{"formula": "a shorted capacitor of polar (Pca21) Hf0.5Zr0.5O2 (001) between Mo(110) electrodes", "case": "8 cation planes thick, ordered alloy, bcc Mo strained to fit the film, abrupt single-domain model, polarization counted from cubic fluorite, polarized from bottom to top, with one O vacancy between cation planes 3 and 4 from the bottom, on a site that is fourfold in the bulk, one per 79 Å², neutral cell, planes counted from the interface that the polarization points away from", "xc": "r2SCAN+rVV10", "remark": "not checked against measurements", "N(E_F) in cation plane 7 [per eV per cation]": 0.0085, "N(E_F) in cation plane 8 [per eV per cation]": 0.17}
{"formula": "wurtzite aluminum nitride", "sg": "P63mc", "case": "migration of the vanadium interstitial, path: the lowest for long-range travel within one plane, charge +2", "xc": "DFT-PBEsol", "remark": "depends on the cell's size; not checked against measurements", "migration energy [eV]": 2.62}
{"formula": "N_O in a-InGaZnO4 (cooling rate 3 K/ps)", "case": "at E_F = E_CBM, against ½N2 and ½O2", "xc": "HISS", "remark": "a learned potential made the glass; not checked against measurements, and a related check on crystals missed; a single hole may be bound too weakly", "σ of the defect formation energy E^f over all sampled sites for q = 0 [eV]": 0.25}
{"formula": "amorphous Al2O3 with 7.2 OH/nm²", "case": "reaction Zr(NMe2)4 → Zr(NMe2)3* + NMe2* (Zr(NMe2)4 = tetrakis(dimethylamido)zirconium), simulation cell cross-section 1.11 nm²", "xc": "r2SCAN+rVV10", "remark": "crowded by its periodic images; one patch of a glass that a learned potential made; other bonds change too; the saddle may be that of another motion; the slab has a lower form", "Zr–O separation at the saddle point for the bond that forms [Å]": 2.27, "N–Al separation at the saddle point for the bond that forms [Å]": 1.85, "Zr–N separation at the saddle point for the bond that breaks [Å]": 3.60, "lower bound on the saddle-point imaginary frequency [1/cm]": 31}
{"formula": "Co(0001) (clean surface)", "case": "ordered monolayer of the phosphonic acid C6H7O3P (R-PO(OH)2 → RPO3* + H2, R = phenyl), coverage 3.81 molecules nm⁻², 2 per surface cell", "xc": "r2SCAN+rVV10 on rev-vdW-DF2 geometries", "remark": "not checked against measurements; uncertain by about 0.2 μB", "ΔM_spin of the FM slab upon adsorption [μB per molecule]": 0.7}
{"formula": "pair of neutral Ge and Hg atoms in vacuum", "case": "vs. E_cm, classical scattering on the repulsive part of V(r), lowest state found", "xc": "scalar-relativistic ωB97M-V", "remark": "not checked against measurements", "transport cross-section σ_tr at E = 100 eV [Å²]": 4.85, "transport cross-section σ_tr at E = 300 eV [Å²]": 3.17, "transport cross-section σ_tr at E = 1000 eV [Å²]": 1.79, "transport cross-section σ_tr at E = 3000 eV [Å²]": 0.988}
{"formula": "Ga2O3 with an amorphous structure", "case": "Ga atom (bonded to 4 O; to 5 O without the defect; 3.27 Å from the defect) at an O vacancy (charge +2; the missing O was bonded to 2 Ga; nearest metals Ga at 2.4 Å, Ga at 2.7 Å, Ga at 3.0 Å, Ga at 3.3 Å and Ga at 3.5 Å)", "xc": "LAK on r2SCAN geometries", "remark": "such values missed their lab check; a learned potential made the glass; the sign means little, as η is near 1", "gallium-71 quadrupolar coupling C_Q [MHz]": -21.1}
{"formula": "hydrogenated amorphous silicon carbon nitride (SiCN:H) with 21 at.% H (model composition Si46N32C26H28)", "case": "one He atom, TS structure at the bottleneck window of one cell, a ring made up of 8 Si, 4 C and 4 N, centered 1.65 Å from the nearest atom of the guest-free glass, shortest contact r(He···H) = 1.86 Å", "xc": "r2SCAN+rVV10", "remark": "the glass is a bond-switching model", "q_Bader(He) [e]": -0.03, "greatest distance moved by any atom of the glass [Å]": 0.22, "energy cost of deforming the glass [eV]": 0.09}
{"formula": "TMA on Ge(111) whose top Ge atoms each carry one H", "case": "0.80 intact molecules per nm²", "xc": "HSE06-D3//r2SCAN+rVV10", "remark": "not checked against measurements", "adsorption energy relative to ½ Al2Me6 [eV]": -0.07}
{"formula": "θ-copper dialuminide", "xc": "DFT-PBEsol", "remark": "not checked against measurements", "ρ₀λ product along a (constant mean free path approximation) [×10⁻¹⁶ Ω m²]": 8.13, "product of bulk resistivity and electron mean free path for current along c, with constant mean free path [×10⁻¹⁶ Ω m²]": 6.58, "product of bulk resistivity and electron mean free path, averaged over current directions, with constant mean free path [×10⁻¹⁶ Ω m²]": 7.54}
{"formula": "diffusion of subsurface H toward the Al-terminated Al3Ta(110) surface", "case": "neglecting tunneling effects, 1.4 hydrogen atoms per square nanometer, reaching the best surface site from the best buried site no deeper than 2.15 Å", "xc": "rev-vdW-DF2 + harmonic transition-state theory", "remark": "not checked against measurements", "common logarithm of the first-order rate constant (s⁻¹) at 200 °C": 10.2, "common logarithm of the first-order rate constant (s⁻¹) at 300 °C": 10.7, "common logarithm of the first-order rate constant (s⁻¹) at 400 °C": 11.1}
{"formula": "loss of F⁻ from Ta(SiH3)F4 on gas-phase electron attachment to leave neutral Ta(SiH3)F3", "xc": "B2GP-PLYP-D3(BJ)//ωB97X-D3(BJ)", "remark": "not checked against measurements", "reaction threshold energy from thermochemistry at 0 K [eV]": 2.68}
{"formula": "CHNH* dissociation into CH* and NH* on Mo(321)", "xc": "harmonic transition-state theory on rev-vdW-DF2", "remark": "this method missed its lab check on barriers", "log10(k_f/s⁻¹) at 200 °C": 7.9, "log10(k_f/s⁻¹) at 300 °C": 8.9, "log10(k_f/s⁻¹) at 400 °C": 9.5, "lg(k_rev/s⁻¹) at 300 °C, site-normalised, unit coverages": -0.8}
{"formula": "gas-phase SnCl2(OH2) fragmenting into SnCl(OH2) and atomic chlorine", "xc": "PBE0-D3(BJ)//ωB97X-D3(BJ)", "remark": "not checked against measurements", "BDE at 0 K [eV]": 4.15}
{"formula": "a-Ga-Zn-O (cation ratio Ga:Zn = 5:1)", "case": "Ga atom (with a share of the trapped electrons; neighbours O at 1.86, 1.95 and 1.96 Å; H at 1.90 Å; nearest metal Ga at 2.48 Å; 1.52 Å from the defect) at an O vacancy holding one H (charge -1; as H on metal; the missing O was bonded to 3 Ga; nearest metals Ga at 1.5 Å, Ga at 1.7 Å, Ga at 2.1 Å, Ga at 3.2 Å and Ga at 3.4 Å)", "xc": "HSE06 ΔSCF on r2SCAN geometries", "remark": "not checked against measurements; a learned potential made the glass; metals trap two of the electrons, and in HSE06 such forms are almost never as stable as charge +1; without the cell's charged background, about 0.2 eV higher per unit of positive charge", "ΔE_B(Ga 2p) with respect to the pristine-film Ga average [eV]": -0.77}
{"formula": "gaseous cyclohexanone", "xc": "ωB97M-V//ωB97X-D3(BJ)", "cation relaxation energy (E_relaxed − E_neutral geometry) [eV]": -0.12}
{"formula": "EtOH adsorbed on bare Pt(111)", "case": "coverage 0.94 per nm², intact", "xc": "r2SCAN+rVV10", "shortest O(adsorbate)-Pt(surface) bond length [Å]": 2.28, "largest Δd(C-O) on adsorption [Å]": 0.029, "largest Δd(C-H) on adsorption [Å]": 0.011}
{"formula": "oxygen transfer from adsorbed MoOCl to the Si-terminated (10-11) surface of hexagonal MoSi2 to form adsorbed MoCl", "xc": "harmonic transition-state theory on rev-vdW-DF2", "remark": "this method missed its lab check on barriers", "log10(k_f/s⁻¹) at 200 °C": 9.4, "log10(k_f/s⁻¹) at 300 °C": 10.1, "log10(k_f/s⁻¹) at 400 °C": 10.6, "lg(k_rev/s⁻¹) at 300 °C, site-normalised, unit coverages": 9.5}
{"formula": "Pb impurity at the Σ5 (310)[001] symmetric tilt grain boundary in face-centered cubic Au", "case": "A = 0.54 nm² per solute", "xc": "DFT-r2SCAN", "remark": "this method missed its lab check", "min E_seg vs. substitutional solute in bulk Au (E_seg < 0: segregation favored) [eV]": -0.95}
{"formula": "pristine (111) face of Cu2O", "case": "ordered monolayer of the phosphonic acid C12H11O3P (R-PO(OH)2 → RPO3H* + H*, R = biphenyl-4-yl, H* on a surface anion)", "xc": "BEEF-vdW on rev-vdW-DF2 geometries", "remark": "this kind of calculation missed its lab check; a non-stoichiometric surface may be more stable; at one density or more, not every molecule is bonded to the surface; at one density or more, protons moved, so the layer isn't quite the equation's product; at one density or more, includes a rearrangement of the surface", "energetically most favourable coverage on a per-molecule basis, of 3.23 and 4.84 [molecules/nm²]": 3.23}
{"formula": "amorphous InGaZnO_x (In/Ga/Zn molar ratio 1/1/2)", "case": "O atom (bonded to 1 Ga and 2 Zn at 1.75 to 1.94 Å), undefected host, quenched structure no. 6", "xc": "r2SCAN with semicore states", "remark": "such values missed their lab check; a learned potential made the glass", "¹⁷O QCC (C_Q) [MHz]": 6.12}
{"formula": "gaseous Nb(SH)", "case": "name: (sulfanyl)niobium", "xc": "r2SCAN-D4//ωB97X-D3(BJ)", "remark": "the triplet is spin-contaminated, so the true gap may differ much", "electronic energy difference (triplet minus quintet) [eV]": 0.59}
{"formula": "bare NiAl(110)", "case": "surface Ni atom (bonded to 6 Al and 3 Ni, and to Cl of the adsorbate; 0.2 Å below the adsorbate-free surface's top heavy atom) beside reacted SOCl2 (split into OS (on Al and Ni) and 2 × Cl (on Al and Ni)), coverage 1.08 per nm²", "xc": "r2SCAN+rVV10", "remark": "other products may be lower", "Ni-Al bond length (min) [Å]": 2.34, "maximum Ni–Al bond length [Å]": 2.54, "length of the shortest nickel–nickel bond [Å]": 2.74, "longest Ni-Ni bond distance [Å]": 2.76, "r(Ni_surf–Cl_ads) [Å]": 2.40}
{"formula": "amorphous HfO2 with 6.7 OH/nm²", "case": "reaction [I]* + HfCp(NMe2)3 → NMe2* + [I]Hf(C5H5)(NMe2)2 (HfCp(NMe2)3 = (cyclopentadienyl)tris(dimethylamido)hafnium) at a full inhibitor layer of iodoethane (bound by EtI → C2H5* + I*; 1.7 per nm²), simulation cell cross-section 1.19 nm²", "xc": "rev-vdW-DF2//r2SCAN+rVV10", "remark": "not checked against measurements; from a constrained structure, not a true saddle; one patch of a glass that a learned potential made", "transition-state energy referenced to the reactants at infinite separation [eV]": 0.35, "energy barrier with respect to the adsorbed state [eV]": 1.28}
{"formula": "rutile TiO2 with 1 Ca for Ti and 1 O vacancy in 12 formula units", "case": "lowest arrangement found, stress-free, space group P1, the ideal rutile cell's axes a ≤ b, single domain at 0 K and fixed strain", "xc": "DFT-PBEsol", "remark": "the same calculation in r2SCAN+rVV10 missed its lab check; the rutile cell is partly reconstructed; the rutile cell can't hold a distortion that may lower it; a very soft mode makes the permittivity uncertain along one axis; functionals disagree on whether it's polar; the cell is polar, so this may be a frozen ferroelectric's response; undoped rutile TiO2 comes out much too soft", "smallest principal static dielectric constant ε_s,min": 97.5, "second-largest eigenvalue of the total (electronic + ionic) dielectric tensor": 134, "largest principal static dielectric constant": 248}
{"formula": "the gas-phase dissociative ionization e⁻ + Sc(SiH3)3 → Sc(SiH3)2⁺ (rearranged) + SiH3 + 2 e⁻", "xc": "r2SCAN-D4//ωB97X-D3(BJ)", "remark": "not checked against measurements", "reaction threshold energy from thermochemistry at 0 K [eV]": 7.95}
{"formula": "pair of neutral Be and Cd atoms in vacuum", "case": "lowest state found, impact parameter b = 0, vs. E_cm", "xc": "scalar-relativistic CCSD(T)", "remark": "not checked against measurements", "minimum internuclear distance at a collision energy of 3 eV [Å]": 1.757, "minimum internuclear distance at a collision energy of 10 eV [Å]": 1.384, "minimum internuclear distance at a collision energy of 30 eV [Å]": 1.068, "minimum internuclear distance at a collision energy of 300 eV [Å]": 0.568, "minimum internuclear distance at a collision energy of 1000 eV [Å]": 0.3631, "minimum internuclear distance at a collision energy of 3000 eV [Å]": 0.2258}
{"formula": "CuAu-I ordered In0.5Ga0.5As", "sg": "P-4m2", "case": "Ti-for-Ga substitution, ordered phase of the alloy, minimum-energy defect configuration at each q", "xc": "DFT-r2SCAN", "remark": "not checked against measurements", "relaxation volume ΔV_rel of the 0 charge state [Å³]": 4.8, "slope of the defect formation energy versus biaxial strain in the (001) plane (tensile positive) for charge state 0 [meV/%]": -52, "strain coefficient of the formation energy under uniaxial tensile stress along [100] of the tetragonal cell, charge 0 [meV/%]": -26}
{"formula": "hydroxylated monoclinic ZrO2 (-111) surface with a bridging OH density of 4.5 nm⁻²", "case": "tetrakis(tert-butoxo)hafnium adsorbed, simulation cell cross-section 1.33 nm²", "xc": "r2SCAN+rVV10", "remark": "not checked against measurements; includes a rearrangement of the surface", "molecular ΔE_ads (negative for binding) [eV]": -2.63}
{"formula": "gas-phase reaction ScCp2(NEtMe) → ScCp2 + NEtMe", "xc": "r2SCAN-D4//PBE0-D3(BJ)", "remark": "not checked against measurements", "DH_298 (bond dissociation enthalpy) [kJ mol⁻¹]": 295.9}
{"formula": "V_O–N complex near the a-HfO2/a-In3GaZn2O8 interface", "case": "0.1 Å into the a-HfO2 from interface 1", "xc": "TASK", "remark": "one site in one model; a metastable level in HSE06; the same calculation in HSE06 missed its lab check", "ε(+2/+1) − E_VBM, a-In3GaZn2O8 [eV]": 0.11, "ε(+1/0) − E_VBM, a-In3GaZn2O8 [eV]": 1.07, "ε(0/-1) − E_VBM, a-In3GaZn2O8 [eV]": 0.66}
{"formula": "the gas-phase reaction [Li(OMe)]2 → 2 Li(OMe)", "xc": "ωB97M-V//PBE0-D3(BJ)", "remark": "not checked against measurements", "dissociation enthalpy ΔH at 298 K [kJ mol⁻¹]": 234.1, "Gibbs free energy of reaction at 298 K and 1 bar [kJ mol⁻¹]": 196, "Gibbs free energy of reaction at 500 K and 1 bar [kJ mol⁻¹]": 168, "Gibbs free energy of reaction at 700 K and 1 bar [kJ mol⁻¹]": 140}